Q: What does SevenNet-0 (machine-learned potential) give for ordered W0.75Mo0.25O3 (space group P4) ([001] axis strained uniaxially by -1%)?
A: The energy relative to the unstrained cell is 0.873 meV/atom and the uniaxial stress, positive in tension is -1.996 GPa.